DFT results

Compound & Space group & Case & Functional & Remark & Result \\
\hline
aluminium (Al) & Fm3̄m & cleavage along a (111) plane doped with Ca at Al sites, 3.63 Ca per nm² or 1 per 4 primitive cells of the plane, neutral cell, cut between atomic planes 2.30 Å apart & r²SCAN & not checked against measurements & relaxed work of separation (both faces together) 1.151 J/m² \\
nickel monoaluminide (NiAl) & Pm3̄m & cleavage along the (211) plane, cut between atomic planes 1.17 Å apart, with Ni and Al outermost on both sides & r²SCAN & not checked against measurements & relaxed work of separation (both faces together, in the 1×1 cell) 4.36 J/m²; rigid work of separation (both faces together, unrelaxed) 4.64 J/m²; peak traction (in rigid separation) 28.9 GPa; opening at the peak traction 0.6 Å; rigid work of separation per broken bond 0.36 eV \\
calcium difluoride (CaF₂) & Fm3̄m & cleavage along the (211) plane, fluorite-type structure, cut between atomic planes 1.11 Å apart, with Ca and F outermost on both sides & r2SCAN+rVV10 on r2SCAN geometries & not checked against measurements; may depend on the slab's thickness & relaxed work of separation (both faces together, in the 1×1 cell) 1.72 J/m² \\
copper (Cu) & Fm3̄m & cleavage along the (311) plane, cut between atomic planes 1.08 Å apart & RPBE on rescaled r2SCAN geometries & not checked against measurements & relaxed work of separation (both faces together, in the 1×1 cell) 2.64 J/m²; rigid work of separation (both faces together, unrelaxed) 2.72 J/m²; peak traction (in rigid separation, estimated at r2SCAN's peak opening) 17.7 GPa \\
cobalt metal (Co) & P6₃/mmc & cleavage along a (0001) plane doped with As at Co sites, 4.78 As per nm² or 1 per 4 primitive cells of the plane, neutral cell, cut between atomic planes 1.98 Å apart & r2SCAN+rVV10 on rescaled PBEsol geometries & not checked against measurements & relaxed work of separation (both faces together) 3.89 J/m² \\
nickel monosilicide (NiSi) & Pnma & cleavage along the (100) plane, MnP-type structure, axes b < a < c, cut between atomic planes 0.87 Å apart, with Ni outermost on one side and Si on the other & r²SCAN & not checked against measurements; r2SCAN probably overstates the clean faces' magnetism & relaxed work of separation (both faces together, in the 1×1 cell) 4.65 J/m² \\
tantalum(III) nitride (TaN) & P6̄m2 & cleavage along the (0001) plane, WC-type structure, cut between atomic planes 1.44 Å apart, with Ta outermost on one side and N on the other & r2SCAN+rVV10 on r2SCAN geometries & not checked against measurements; may be of another magnetic state; r2SCAN probably overstates the clean faces' magnetism & relaxed work of separation (both faces together, in the 1×1 cell) 8.98 J/m²; rigid work of separation (both faces together, unrelaxed) 12.44 J/m²; peak traction (in rigid separation, estimated at r2SCAN's peak opening) 96.1 GPa \\
gold dialuminide (AuAl₂) & Fm3̄m & cleavage along the (110) plane, fluorite-type structure, cut between atomic planes 2.12 Å apart, with Au and Al outermost on both sides & RPBE on rescaled r2SCAN geometries & not checked against measurements & relaxed work of separation (both faces together, in the 1×1 cell) 2.03 J/m²; rigid work of separation (both faces together, unrelaxed) 2.04 J/m²; peak traction (in rigid separation, estimated at r2SCAN's peak opening) 15.4 GPa \\
Ru & P63/mmc & cleavage on the (10-10) plane, cut between atomic planes 1.56 Å apart & RPBE on rescaled r2SCAN geometries & not checked against measurements; may be of another magnetic state & relaxed work of separation (both faces together, in the 1×1 cell) 5.43 J/m²; rigid work of separation (both faces together, unrelaxed) 5.59 J/m²; peak traction (in rigid separation, estimated at r2SCAN's peak opening) 39.1 GPa \\
beryllium (Be) & P6₃/mmc & cleavage along the (101̄0) plane, cut between atomic planes 1.31 Å apart & PBEsol on rescaled r2SCAN geometries & not checked against measurements & relaxed work of separation (both faces together, in the 1×1 cell) 4.19 J/m²; rigid work of separation (both faces together, unrelaxed) 4.33 J/m²; peak traction (in rigid separation, estimated at r2SCAN's peak opening) 34.0 GPa \\
hafnium disilicide (HfSi₂) & Cmcm & cleavage along the (010) plane, C49 structure, axes c < a < b, cut between atomic planes 1.55 Å apart, with Si outermost on both sides & r²SCAN & not checked against measurements & relaxed work of separation (both faces together, in the 1×1 cell) 3.70 J/m²; rigid work of separation (both faces together, unrelaxed) 3.82 J/m²; peak traction (in rigid separation) 28.8 GPa; opening at the peak traction 0.6 Å; rigid work of separation per broken bond 0.53 eV \\
titanium(III) nitride (TiN) & Fm3̄m & cleavage along the (110) plane, with a stepped cut in a cell of 4.23 × 5.98 Å & RPBE on rescaled r2SCAN geometries & not checked against measurements & relaxed work of separation (both faces together, for the lowest structure found in r2SCAN) 3.36 J/m² \\
hafnium(IV) oxide (HfO₂) & P2₁/c & cleavage along the (1̄11) plane, baddeleyite structure, axes a < b < c, β = 100°, cut between atomic planes 0.67 Å apart, with O outermost on both sides & HSE06 on r2SCAN geometries & not checked against measurements & relaxed work of separation (both faces together, in the 1×1 cell) 2.30 J/m² \\
vanadium trialuminide (VAl₃) & I4/mmm & cleavage along the (001) plane, D022 structure, cut between atomic planes 2.06 Å apart, with Al outermost on one side and V and Al on the other & RPBE on rescaled r2SCAN geometries & not checked against measurements; may be of another magnetic state & relaxed work of separation (both faces together, in the 1×1 cell) 3.73 J/m²; rigid work of separation (both faces together, unrelaxed) 3.84 J/m²; peak traction (in rigid separation, estimated at r2SCAN's peak opening) 25.3 GPa \\
the L12 Al3Sc(111) / about 5 Å of melt-quenched TaN / L12 Al3Sc(111) junction & - & the lowest in energy of 3 small samples, listed from the bottom up, close-packed rows parallel, the two leads aligned & RPBE & the same calculation in r2SCAN missed its lab check; a learned potential made the glass; the film has reacted with the leads; the parted faces rebuild & relaxed work of separation (at the weakest rigid cut) 1.95 J/m² \\
gallium sesquioxide (Ga₂O₃) & C2/m & cleavage along the (100) plane, β-gallia-type structure, axes b < c < a, β = 104°, cut between atomic planes 1.83 Å apart, with O outermost on both sides & HSE06 on r2SCAN geometries & not checked against measurements & relaxed work of separation (both faces together, in the 1×1 cell) 1.077 J/m² \\
MgF2 & P42/mnm & cleavage on the (001) plane, rutile-type structure, cut between atomic planes 1.52 Å apart, with Mg and F outermost on both sides & r²SCAN & not checked against measurements & relaxed work of separation (both faces together, in the 1×1 cell) 2.35 J/m²; rigid work of separation (both faces together, unrelaxed) 2.97 J/m²; peak traction (in rigid separation) 21.5 GPa; opening at the peak traction 0.49 Å; rigid work of separation per broken bond 0.98 eV \\
carbon (C) & Fd3̄m & cleavage along the (100) plane, cut between atomic planes 0.89 Å apart, reconstructed in a cell of 2.52 × 5.03 Å & PBEsol on rescaled r2SCAN geometries & not checked against measurements; may be of another magnetic state & relaxed work of separation (both faces together, for the lowest structure found in r2SCAN) 10.26 J/m² \\
lithium fluoride (LiF) & Fm3̄m & cleavage along the (100) plane, cut between atomic planes 1.99 Å apart, with Li and F outermost on both sides & r²SCAN & not checked against measurements & relaxed work of separation (both faces together, in the 1×1 cell) 0.878 J/m²; rigid work of separation (both faces together, unrelaxed) 0.916 J/m²; peak traction (in rigid separation) 8.91 GPa; opening at the peak traction 0.3 Å; rigid work of separation per broken bond 0.23 eV \\
NbC & Fm-3m & cleavage on the (211) plane, a cut that shares one atomic plane's atoms between the two sides, with C outermost on one side and Nb on the other & PBEsol on rescaled r2SCAN geometries & not checked against measurements; may be of another magnetic state; may depend on the slab's thickness & relaxed work of separation (both faces together, in the 1×1 cell) 6.07 J/m² \\
hafnium(III) nitride (HfN) & Fm3̄m & cleavage along the (100) plane, cut between atomic planes 2.26 Å apart, with Hf and N outermost on both sides & PBEsol on rescaled r2SCAN geometries & not checked against measurements & relaxed work of separation (both faces together, in the 1×1 cell) 3.45 J/m²; rigid work of separation (both faces together, unrelaxed) 3.93 J/m²; peak traction (in rigid separation, estimated at r2SCAN's peak opening) 34.0 GPa \\
elemental iron (Fe) & Im3̄m & cleavage along the (110) plane, cut between atomic planes 1.97 Å apart & RPBE on rescaled PBEsol geometries & not checked against measurements & relaxed work of separation (both faces together, in the 1×1 cell) 4.41 J/m²; rigid work of separation (both faces together, unrelaxed) 4.41 J/m²; peak traction (in rigid separation, estimated at PBEsol's peak opening) 30.0 GPa \\
titanium trialuminide (TiAl₃) & I4/mmm & cleavage along the (001) plane, D022 structure, cut between atomic planes 2.14 Å apart, with Al outermost on one side and Ti and Al on the other & r2SCAN+rVV10 on r2SCAN geometries & not checked against measurements; r2SCAN probably overstates the clean faces' magnetism & relaxed work of separation (both faces together, in the 1×1 cell) 3.82 J/m²; rigid work of separation (both faces together, unrelaxed) 4.26 J/m²; peak traction (in rigid separation, estimated at r2SCAN's peak opening) 24.7 GPa \\
germanium(II) telluride (GeTe) & R3m & cleavage along the (112̄0) plane, polar rhombohedral structure, with a stepped cut in a cell of 6.08 × 8.81 Å at 94° & r2SCAN+rVV10 on r2SCAN geometries & not checked against measurements & relaxed work of separation (both faces together, for the lowest structure found in r2SCAN) 0.974 J/m² \\
iridium (Ir) & Fm3̄m & cleavage along the (100) plane, cut between atomic planes 1.92 Å apart & r²SCAN & not checked against measurements & relaxed work of separation (both faces together, in the 1×1 cell) 6.35 J/m²; rigid work of separation (both faces together, unrelaxed) 6.64 J/m²; peak traction (in rigid separation) 48.5 GPa; opening at the peak traction 0.52 Å; rigid work of separation per broken bond 0.77 eV \\
tungsten silicide (WSi₂) & I4/mmm & cleavage along the (100) plane, C11b structure, with a stepped cut in a cell of 3.21 × 15.60 Å & RPBE on rescaled r2SCAN geometries & not checked against measurements & relaxed work of separation (both faces together, for the lowest structure found in r2SCAN) 4.62 J/m² \\
Bi & R-3m & cleavage on the (0001) plane, A7 structure, cut between atomic planes 2.53 Å apart & r2SCAN+rVV10 on r2SCAN geometries & not checked against measurements & relaxed work of separation (both faces together, in the 1×1 cell) 0.602 J/m²; rigid work of separation (both faces together, unrelaxed) 0.598 J/m²; peak traction (in rigid separation, estimated at r2SCAN's peak opening) 2.63 GPa \\
RuSi & Pm-3m & cleavage on the (111) plane, cut between atomic planes 0.84 Å apart, with Ru outermost on one side and Si on the other & RPBE on rescaled r2SCAN geometries & not checked against measurements & relaxed work of separation (both faces together, in the 1×1 cell) 3.61 J/m²; rigid work of separation (both faces together, unrelaxed) 4.13 J/m²; peak traction (in rigid separation, estimated at r2SCAN's peak opening) 28.3 GPa \\
platinum (Pt) & Fm3̄m & cleavage along a (111) plane doped with Si at Pt sites, 3.72 Si per nm² or 1 per 4 primitive cells of the plane, neutral cell, cut between atomic planes 2.27 Å apart & r²SCAN & not checked against measurements; a lower, probably false magnetic state was set aside & relaxed work of separation (both faces together) 3.01 J/m² \\
titanium (Ti) & P6₃/mmc & cleavage along the (0001) plane, cut between atomic planes 2.32 Å apart & r2SCAN+rVV10 on r2SCAN geometries & not checked against measurements; in r2SCAN the structure is unstable, or nearly so, even before it's strained; r2SCAN probably overstates the clean faces' magnetism & relaxed work of separation (both faces together, in the 1×1 cell) 4.35 J/m²; rigid work of separation (both faces together, unrelaxed) 4.50 J/m²; peak traction (in rigid separation, estimated at r2SCAN's peak opening) 24.5 GPa \\
metallic silver (Ag) & Fm3̄m & cleavage along a (111) plane doped with Cu at Ag sites, 3.42 Cu per nm² or 1 per 4 primitive cells of the plane, neutral cell, cut between atomic planes 2.37 Å apart & r²SCAN & not checked against measurements & relaxed work of separation (both faces together) 1.954 J/m² \\
common salt (NaCl) & Fm3̄m & cleavage along the (110) plane, with a stepped cut in a cell of 5.60 × 7.92 Å & PBEsol on rescaled r2SCAN geometries & not checked against measurements & relaxed work of separation (both faces together, for the lowest structure found in r2SCAN) 0.554 J/m² \\